Within r2SCAN meta-GGA, an O atom (bonded to 3 In and 1 Ga; 2.54 Å from the defect) at an O vacancy with one H 2.0 Å away (charge -1; as H on metal; the missing O was bonded to 1 In and 2 Ga; the metals nearest to the vacant site are In at 1.5 Å, Ga at 2.0 Å, Ga at 2.6 Å, Zn at 3.3 Å and Ga at 3.4 Å) in amorphous In-Ga-Zn oxide (In:Ga:Zn = 2:3:1) (remark: such values missed their lab check; a learned potential made the glass; it may ionize in a larger cell; metals trap two of the electrons, and in HSE06 such forms are almost never as stable as charge +1) is found to have an oxygen-17 quadrupolar coupling C_Q of -3.68 MHz and a η (EFG) of 0.84. Within HISS, interstitial O in amorphous In-Ga-Zn oxide (In:Ga:Zn = 5:1:6) (remark: a learned potential made the glass; not checked against measurements, and a related check on crystals missed) is found to have a transition energy E(0/-2), standard deviation over sites of 0.17 eV and a std. dev. among sites of the 0/-2 transition energy level w.r.t. the VBM of 0.16 eV. Within r2SCAN+rVV10, the reaction 1/2 H2(g) → H(surface) on Ag(111) + 3.5 H/nm² (adsorbed on the bare surface) (cell area 0.86 nm²) (remark: this method missed its lab check) is found to have an average reaction energy from zero to this coverage of 0.08 eV and a mean reaction energy between 1.2 nm⁻² and this coverage of 0.07 eV. Within HSE06 hybrid DFT, a complex of one oxygen vacancy and 2 hydrogen atoms near the interface of Al2O3 on Ge(001) (0.4 Å deep in a-Al2O3 from interface 1 (top (001) surface of Ge)) (remark: one site in one model) is found to have a net spin moment of the cell at charge +1 of 1 Bohr magnetons and a maximum Hirshfeld spin moment on a single atom (Ge), charge state +1 of 0.42 Bohr magnetons. Within CCSD(T)//ωB97X-D3(BJ), In(CH3)3 + GeH2 → In(GeH2CH3)(CH3)2 (insertion, gas phase) is found to have an enthalpy change from reactants to products at 298 K of -214.8 kJ/mol. Within PBEsol on r2SCAN geometries, K at the Ti position in TiSi$_{2}$ (Cmcm, orthorhombic) (remark: not checked against measurements) is found to have a K impurity formation energy, referenced to bulk K and bulk Ti of 6.06 eV. Within r2SCAN meta-GGA, a Zn atom (bonded to 5 O; to 4 O without the defect; 2.41 Å from the defect) at interstitial H (charge +1; as a hydroxyl; nearest metals Zn at 2.4 Å, Zn at 2.4 Å, Zn at 2.5 Å, In at 2.7 Å and Zn at 2.8 Å) in a-In–Ga–Zn–O with cation ratio In:Ga:Zn = 1:1:2 (remark: such values missed their lab check; a learned potential made the glass; includes a lasting rearrangement of the glass) is found to have a QCC C_Q for Zn-67 of -8.8 MHz and a η (EFG) of 0.75. Within HSE06 at r2SCAN's lattice, the phosphorus–vacancy complex (P_Ge–Va_Si) in zinc-blende SiGe (ordered alloy, charge state +1, C_3v symmetry) is found to have an average distance between the defect P and its 3 neighbouring Si atoms in a supercell of 64 lattice sites sampled at a single k-point of 2.305 Å. Within HSE06 ΔSCF on r2SCAN+rVV10 geometries, a Cl atom (in Cl3Nb; bonded to Nb; accepting an H bond from O; Cl-Nb 2.34 Å; one of 2 alike) of the adsorbed product of the step O-H* + O-NbCl4* → (O)2NbCl3* + HCl (earlier: NbCl5 binds at O-H and loses Cl as HCl) on amorphous SiO2 with a surface OH density of 4.1 nm⁻² (adsorption density 0.69 nm⁻²) (remark: its lab check passed, but had no case like this; one small patch, and a learned potential made the glass; the surface is metastable, as it has a lower form; the product may have lower forms) is found to have a Cl 2p3/2 BE (vs. E_vac of the adsorbate-free surface, one-point calibration to experiment) of 205.38 eV. Within PBEsol ΔSCF on r2SCAN geometries, Mg on Hf's site next to Nb on Hf's site in monoclinic HfO2 (P21/c) (charge -1, atom: Mg with 7 O at 2.05 to 2.44 Å, part of the defect) (remark: such values missed their lab check, which had only other elements; the frozen core may make Mg's shifts 10 to 20% too large) is found to have a ΔEB(Mg 2p) relative to Mg_Hf (q = -2) of 0.36 eV. Within DFT (PBEsol), Na solute at the CSL-matched Cu(111)‖Ru(0001) interface (one solute atom per 0.72 nm², with Ru strained -2.7% and -2.7% to fit a 13:12 surface-cell match at 16.1° rotation) (remark: the same calculation in r2SCAN missed its lab check; an idealized interface, with no sites tried inside the Ru; the conductor would break within itself first) is found to have a Rice-Wang ΔW_sep per solute, solute retained on the cleaved Cu surface (< 0 embrittling) of -2.49 eV. A C atom (in C3H7O; bonded to H, O and 2 C) of reacted Ti(OiPr)4 (split into C9H21O3Ti (on Mo and O) and C3H7O (on Mo)) on (110) surface of molybdenum with a 2×1 superstructure of oxygen in threefold hollows at half-monolayer coverage (adsorption density 0.55 nm⁻²) was studied in RPBE ΔSCF on r2SCAN+rVV10 geometries (remark: not checked against measurements; other products may be lower), where its core-level C 1s binding-energy shift (relative to C bonded to H, O and 2 C in gaseous Ti(OiPr)4, after adding the adsorbate-free surface's work function) equals -0.57 eV. An O atom (bonded to 2 In and 2 Zn; 3.58 Å from the defect) at an O vacancy (charge +2; the missing O was bonded to 1 In and 3 Zn; nearest metals Zn at 1.8 Å, In at 2.5 Å, Zn at 2.5 Å, Zn at 2.6 Å and In at 3.3 Å) in amorphous ternary oxide containing indium and zinc in a mole ratio of 1 to 2 was studied in r2SCAN meta-GGA (remark: not checked against measurements; a learned potential made the glass; includes a lasting rearrangement of the glass; without the cell's charged background, about 0.2 eV higher per unit of positive charge; with the core hole its sign may differ), where its O 1s binding energy shift without final-state effects, relative to the O average in the defect-free film equals -0.06 eV and its initial-state ΔBE(O 1s) vs. the same atom without the defect equals -0.12 eV. Within binary-encounter-Bethe (BEB) theory on Hartree-Fock orbitals with an ωB97M-V threshold, gaseous Mn(SiH3)(CO)5 (name: pentacarbonyl(silyl)manganese) (remark: not checked against measurements; its ionization threshold is unsure) is found to have a k_ion (Maxwellian electrons, kBT = 2 eV) of 4.3e-16 m³/s, a k_ion (Maxwellian electrons, kBT = 3 eV) of 3.1e-15 m³/s, a k_ion (Maxwellian electrons, kBT = 5 eV) of 2e-14 m³/s and a k_ion (Maxwellian electrons, kBT = 10 eV) of 1.1e-13 m³/s. Within optB88-vdW on rev-vdW-DF2 geometries, an ordered monolayer of the amine C4H11N (R-NH2 → RNH2*, R = butyl) on bare rutile TiO2(110) (Γ = 3.49 molecules nm⁻², 2/cell) (remark: this kind of calculation missed its lab check; sensitive to the slab's thickness; such changes were mostly too negative) is found to have a change in work function after coating, taken as the vacuum-level step with band bending neglected of -2.08 eV. Within HSE06 on r2SCAN+rVV10 geometries, AbC BaC-stacked SnSSe on PtSe2, with SnSSe ordered S-Sn-Se from the bottom (bottom-up stacking notation, uppercase anions, strained into a commensurate 1×1 cell) (remark: not checked against measurements) is found to have a calculated energy band gap of 1.04 eV. Within r2SCAN meta-GGA, O diffusion along the coincidence interface of Ru(0001) with O-terminated α-quartz SiO2(0001) (commensurate 13:4 interface supercell, rotated 13.9°, SiO2 strained -0.9%/-0.9%) (remark: this method missed its lab check; an idealized interface; some host atoms leave their sites in the lowest form; may depend on the cell's width) is found to have an interstitial O migration energy along [2-1-10] of 2.35 eV and an interstitial O migration energy along [01-10] of 2.35 eV. Within B3LYP-D4/C-PCM with no outer waters, Sn(C3H4N2)2(H2O)2²⁺ (aq) (distorted seesaw, singlet, ligand bound by 2 ring N, protonated at ring N ×2; ligand, in any protonation state: imidazole) is found to have a harmonic wavenumber of the highest-frequency mode of 3823 cm-1. Within rev-vdW-DF2 on r2SCAN+rVV10 geometries, one Cd atom on free-standing monolayer 1T-PtSe2 with two Se vacancies, one in each face and as close as they can be (remark: not checked against measurements; leaving the opening costs more) is found to have a permeation barrier across the sheet, referenced to the landing site of 0.98 eV. Within r2SCAN+rVV10, the band of the bend of CH bonded to two C (mixed with the C-C stretch of CH bonded to two C; the highest in wavenumber of 9 such; one mode per cell) at the reacting site after the step O-H* + SiPh(OMe)3 → O-SiPh(OMe)2* + MeOH on hydroxylated α-Al2O3(0001), with 15.3 bridging OH per nm² (1.4 nm² cell) (remark: such values missed their lab check in r2SCAN+rVV10; the product may have lower forms) is found to have a harmonic vibrational wavenumber ν̃ of 1515 cm-1 and a harmonic band position after H → D exchange of 1377 cm-1. Within HSE06 hybrid DFT, the zirconium–zirconium complex (Zr_Y–Zr_Y) in C-type yttrium(III) oxide (charge -1, spin 1/2, on the Y site with 6 O at a mean 2.28 Å and the Y site with 6 O at a mean 2.28 Å, about C1 symmetry, nucleus: Zr with 6 O at 2.10 to 2.81 Å, part of the defect, 3.49 Å from the atom with the most spin) is found to have a net unpaired spin inside the atomic Voronoi polyhedron of 0.005 electrons, a PAW-sphere s spin population of the atom of 0.001 electrons and a d-projected spin magnetization within the atom's PAW sphere of 0.003 electrons. An ordered monolayer of the thiol C10H5F17S (R-SH → RS* + ½ H2, R = 1H,1H,2H,2H-perfluorodecyl) on Pt(111) (clean surface) (Γ = 3 molecules nm⁻², 1/cell) was studied in optB88-vdW on rev-vdW-DF2 geometries (remark: this kind of calculation missed its lab check; such changes were mostly too negative; noisy by about 0.05 eV), where its work function difference (coated minus uncoated) equals -0.27 eV. Within r2SCAN+rVV10, ZrO2 + 3.12 at.% Ca + 3.12 at.% W (cation basis), orthorhombic Pbca, antipolar (unstressed, disorder represented by a single Zr30CaWO64 quasirandom cell) is found to have a unit-cell volume per cation site of 33.68 Å³. Within r2SCAN ΔSCF on r2SCAN+rVV10 geometries, an F atom (in F6W; bonded to W; one of 2 alike) of reacted WF6 (split into F5W (on O and Zn) and F (on Zn)) on fluorinated wurtzite ZnO(10-10) with 11.9 F per nm² (adsorption density 0.75 nm⁻²) (remark: not checked against measurements; the surface is metastable, as it has a lower form; other products may be lower) is found to have an initial-state contribution to the F 1s core-level shift relative to F bonded to W in gas-phase WF6 of -0.08 eV. Within r2SCAN meta-GGA, rhodium incorporated on the nitrogen sublattice (Rh_N) in Ta2N (tantalum heminitride) (P-31m) (lowest-energy inequivalent site, rich limits bounded by the elemental phases or spontaneous vacancy formation, competing compounds not considered) (remark: not checked against measurements) is found to have a dissolution energy of Rh from bulk Rh (Ta-rich) of 3.82 eV and a dissolution energy of Rh from bulk Rh (N-rich) of 6.91 eV. Within r2SCAN+rVV10, the reaction NH3(g) + C2H5* → NH2* + C2H6(g) (exchange with a surface group; the molecule's H atom bonds to the surface group's C atom, and the rest of the molecule stays on the surface) at a surface In atom on InN (11-20) surface, otherwise clean (with an H-terminated N neighbour, 1.40 nm² supercell) (remark: not checked against measurements) is found to have an adsorption energy of the reactant before it reacts (negative values mean binding) of -1.67 eV, a net reaction energy including product desorption, from separated reactants to separated products of 0.11 eV, a reaction energy at the most stable site found, from separated reactants to separated products of -0.44 eV, an E(adsorbed products) − E(separated reactants), before desorption of -0.35 eV and a ΔE_des of the gaseous product of 0.46 eV. Within HSE06 hybrid DFT, the aluminum–vacancy complex (Al_Ga–Va_Ga) in wurtzite gallium mononitride (spin magnetic moments of 2 and 3 μB in charge states +1 and 0, respectively, metastable in charge state +1) (remark: may be a broken-symmetry spin state; the spin is unsure) is found to have a ΔQ in the one-dimensional configuration coordinate diagram (+1/0) of 1.49 amu^½ Å and a ΔR_max between charge states +1 and 0 of 0.14 Å. Within HSE06 hybrid DFT, Hf on Al's site next to interstitial N in wurtzite AlN (P63mc) (charge +1, spin 1/2, about C1 symmetry, nucleus: N with 1 N at 1.34 Å, 1 Al at 1.80 Å and 1 Hf at 2.05 Å, part of the defect and with the most spin) is found to have a ¹⁴N isotropic hyperfine coupling constant of 23.3 MHz, a dipolar hyperfine coupling T of ¹⁴N (A∥ = A_iso + 2T) of 29.4 MHz, a ¹⁴N quadrupole coupling constant e²qQ/h of -4.23 MHz, a quadrupole asymmetry parameter of 0.03, a net unpaired spin inside the atomic Voronoi polyhedron of 0.559 electrons and a PAW-sphere s spin population of the atom of 0.015 electrons. A C atom (bonded to 4 F) of intact adsorbed CF4 on bare β-Si3N4(0001) (coverage 0.67 per nm²) was studied in r2SCAN ΔSCF on r2SCAN+rVV10 geometries (remark: its lab check passed, but had no case like this; the surface is metastable, as it has a lower form; at best metastable, as a reacted form is lower; less sure, as electrons probably drifted into a level that the hole pulls down; functionals disagree widely), where its C 1s BE (vs. E_vac of the adsorbate-free surface, one-point calibration to experiment) equals 301.20 eV. Within transition-state theory on r2SCAN+rVV10, a W adatom on Nb(100) (remark: this method missed its lab check on barriers; the program warned about an electronic state) is found to have a surface-diffusion hop rate per path, lowest-barrier direction, 25 °C of 1.8e-10 s⁻¹, a surface-diffusion hop rate per path, lowest-barrier direction, 100 °C of 5.5e-06 s⁻¹, a surface-diffusion hop rate per path, lowest-barrier direction, 250 °C of 0.69 s⁻¹ and a surface-diffusion hop rate per path, lowest-barrier direction, 400 °C of 460 s⁻¹. AlH2(N(CH3)2) adsorbed on Al-terminated NiAl(100) was studied in rev-vdW-DF2, where its shortest Al_ads–Al_surf distance equals 2.53 Å, its smallest bond length between Al of the adsorbate and Ni of the surface equals 2.84 Å, its smallest bond length between N of the adsorbate and Al of the surface equals 2.02 Å, its smallest bond length between H of the adsorbate and Al of the surface equals 1.70 Å, its length of the Al–N bond in the adsorbed state equals 2.01 Å and its length of the C–N bond in the adsorbed state equals 1.48 Å. Within rev-vdW-DF2, Nb_3 on Si(111):CH3, one CH3 per outermost Si atom (no chemical reaction with the support) (remark: the same calculation in r2SCAN+rVV10 missed its lab check; rests on an intact structure that is metastable against reacting with the surface) is found to have an energy of the non-flat (heaped or upright) geometry referenced to the flat-lying geometry of 0.20 eV.